At the r2SCAN level, Pd solute atom at an Re lattice site near the I2 SF on (0001) of Re (P63/mmc) (remark: not checked against measurements) shows a segregation energy (on the site nearest the fault plane, negative if bound) of 0.197 eV and a segregation energy (on the lowest site near the fault, negative if bound) of 0.002 eV.
At the r2SCAN level, Ge on As's site at the antiphase boundary on (110) in InAs (F-43m) (after sliding sideways from the ideal structure, charge -1) (remark: not checked against measurements; the reference site may not be converged) shows a segregation energy (on the site nearest the fault plane, negative if bound) of -0.384 eV.
At the RPBE on r2SCAN geometries level, germanium on a ruthenium site at a coherent twin boundary (CTB) on (10-12) in Ru (P63/mmc) (remark: not checked against measurements; the reference site may not be converged) shows a segregation energy (on the tighter site in the fault plane, negative if bound) of -0.733 eV.
According to PBEsol on r2SCAN geometries, Ca on Rh's site at the top of the slip by 1/6[11-2] on (111) in Rh (Fm-3m) (remark: not checked against measurements) has a segregation energy (on the site nearest the fault plane, negative if bound) of -0.295 eV.
According to RPBE on r2SCAN geometries, Pd solute atom at an Ti lattice site near the I2 SF on (0001) of Ti (P63/mmc) (remark: not checked against measurements) has a segregation energy (on the site nearest the fault plane, negative if bound) of -0.143 eV and a segregation energy (on the lowest site near the fault, negative if bound) of -0.169 eV.
At the RPBE on r2SCAN geometries level, Cd on Nb's site at the top of the slip by 1/2[1-11] on (110) in Nb (Im-3m) (remark: not checked against measurements) shows a segregation energy (on the site nearest the fault plane, negative if bound) of 0.046 eV.
At the RPBE on r2SCAN geometries level, Ge substituting for Ti at the (001) stacking fault in Si2Ti (Fddd) (displacement vector 1/4[110], lattice parameters b < a < c) (remark: not checked against measurements) shows a segregation energy (on the site nearest the fault plane, negative if bound) of -0.233 eV and a segregation energy (on the lowest site near the fault, negative if bound) of -0.244 eV.
At the r2SCAN level, B on Si's site at the stacking fault on (110) in WSi2 (I4/mmm) (with a shift of 1/4[1-11]) (remark: not checked against measurements) shows a segregation energy (on the site nearest the fault plane, negative if bound) of -0.229 eV.